Computed values

Q: What does HISS give for an O vacancy near the interface of SiO2 on relaxed Si0.25Ge0.75(001) (0.0 Å into the amorphous SiO2 from interface 1, at a site bonded to 2 Si) (remark: one site in one model; shallow levels aren't counted)?
A: The stable charge state across the Si0.25Ge0.75 band gap is 0.00 e.